{"compound": "Co2TiMg", "space_group": "P4/mmm", "method": "r²SCAN", "magnetic moment [μB per atom]": 0.0}
{"compound": "Pb2BaRb2S4", "space_group": "C2/m", "method": "r²SCAN+rVV10 shifted to the HSE06 gap", "calculated excess of the optical onset over the energy gap [eV]": 0.16, "photon energy at which the direct absorption coefficient reaches 10 μm⁻¹ [eV]": 3.02, "589 nm absorption coefficient due to k-conserving transitions [per μm]": 1.3, "theoretical maximum power conversion efficiency of a 0.5 μm thick solar cell from direct absorption [%]": 20.4}
{"compound": "BaNbB2O6", "space_group": "R-3", "method": "r²SCAN", "band gap pressure coefficient [meV/GPa]": -9.9, "calculated band gap volume deformation potential [eV]": 0.81, "calculated slope of the minimum direct gap vs. ln(V/V0) [eV]": 0.26, "normalized volume derivative of the magnetic moment, (V/M)(dM/dV)": 0.27, "bulk modulus [GPa]": 81.3}
{"compound": "C14H12CoN2O10", "space_group": "P-1", "method": "r²SCAN+rVV10", "E_f [eV/atom]": -0.6}
{"compound": "CaCo2AsN", "space_group": "Cmcm", "method": "r²SCAN", "main component Vzz of the EFG tensor at N [×10²¹ V/m²]": -1.40, "(Vxx − Vyy)/Vzz at the N site": 0.60, "magnitude of CQ(N) [MHz]": 0.691, "highest N NQR frequency [MHz]": 0.622}
{"compound": "GdCoH3", "space_group": "Cmcm", "method": "r²SCAN shifted to the HSE06 gap", "index of refraction for a-polarized light (589 nm)": 5.02, "RI at 589 nm (along b)": 3.49, "index of refraction for c-polarized light (589 nm)": 2.94}
{"compound": "(H3O)Cr(H5O2)F5·2H2O", "space_group": "Pc", "method": "r²SCAN+U+rVV10 shifted to the HSE06 gap", "zero-frequency electronic refractive index": 1.44, "optical permittivity ε_opt": 2.07, "n(589 nm)": 1.45, "long-wavelength refractive-index anisotropy": 0.030, "birefringence at 589 nm": 0.030, "Abbe number (νd)": 85}
{"compound": "AlAsBr6", "space_group": "C2/m", "method": "HSE06", "calculated Eg^dir [eV]": 3.42, "calculated electronic band gap Eg with SOC included [eV]": 3.36}
{"compound": "Sc4RhAl3", "space_group": "P4/mmm", "method": "r²SCAN", "volume [Å3/atom]": 19}
{"compound": "C8H2CdCl2O4", "space_group": "P21/c", "method": "r²SCAN + spin-orbit coupling", "r2SCAN+SOC band gap [eV]": 3.09}
{"compound": "MnY6Sb2", "space_group": "P-62m", "method": "r²SCAN+rVV10", "volume [Å3/atom]": 28}
{"compound": "CuIrBa2N", "space_group": "P4/mmm", "method": "r²SCAN+rVV10", "plasma frequency [eV]": 4.32, "root-mean-square Fermi velocity [×10⁵ m/s]": 6.83, "product of electrical resistivity ρ and carrier mean free path λ [×10⁻¹⁶ Ω m²]": 18.7, "lowest plasma frequency ωp [eV]": 3.36, "maximum Drude plasma frequency [eV]": 5.78, "resistivity–mean free path product along the best axis [×10⁻¹⁶ Ω m²]": 11.9}
{"compound": "Ga4PdIrSr2", "space_group": "Amm2", "method": "r²SCAN", "modulus of rigidity (G) [GPa]": 27.5, "Young's modulus (Y) [GPa]": 71.9, "ν": 0.30, "theoretical density [g/cm^3]": 7.23, "bulk modulus [GPa]": 58.6, "universal elastic anisotropy index": 1.1}
{"compound": "C10H11NO3S", "space_group": "P-1", "method": "HSE06", "calculated E_gap [eV]": 3.5}
{"compound": "La2MnInSe5", "space_group": "Cmc21", "method": "r²SCAN+rVV10", "minimum manganese–selenium bond distance d_min [Å]": 2.53, "minimum indium–selenium bond distance d_min [Å]": 2.69, "minimum lanthanum–selenium bond distance d_min [Å]": 3.08}
{"compound": "Zr3V3C", "space_group": "Fd-3m", "method": "r²SCAN", "E_f [eV/atom]": -0.2}
{"compound": "SrBaSi", "space_group": "Pnma", "method": "r²SCAN", "minimum strontium–silicon bond distance d_min [Å]": 3.23, "minimum barium–silicon bond distance d_min [Å]": 3.28}
{"compound": "Sn2Yb2O7", "space_group": "Fd-3m", "method": "r²SCAN", "magnetic moment [μB per atom]": 0.2}
{"compound": "HgCuTl2Br6", "space_group": "C2/m", "method": "r²SCAN+rVV10", "magnetic moment [μB per atom]": 0.0}
{"compound": "NpNiRbS3", "space_group": "P2_1/m", "method": "r²SCAN+rVV10", "magnitude of CQ(Ni) [MHz]": 19.8, "highest Ni NQR frequency [MHz]": 10.3}
{"compound": "LaPtAl3", "space_group": "Pnma", "method": "r²SCAN", "main component Vzz of the EFG tensor at La [×10²¹ V/m²]": 9.16, "(Vxx − Vyy)/Vzz at the La site": 0.75, "magnitude of CQ(La) [MHz]": 45.6, "highest La NQR frequency [MHz]": 9.18}
{"compound": "Ni2Ag2SbO6", "space_group": "C2/m", "method": "r²SCAN+U", "maximum spin moment within an atomic sphere [μB]": 1.53}
{"compound": "AcTc2O8Br", "space_group": "C2/m", "method": "r²SCAN", "main component Vzz of the EFG tensor at Br [×10²¹ V/m²]": 11.1, "(Vxx − Vyy)/Vzz at the Br site": 0.05, "magnitude of CQ(Br) [MHz]": 83.1, "highest Br NQR frequency [MHz]": 41.6}
{"compound": "LiPdIrF6", "space_group": "P-31c", "method": "r²SCAN", "average net Bader charge per Li atom [e]": 0.92, "average net Bader charge per Pd atom [e]": 1.30, "average net Bader charge per Ir atom [e]": 1.79, "average net Bader charge per F atom [e]": -0.67}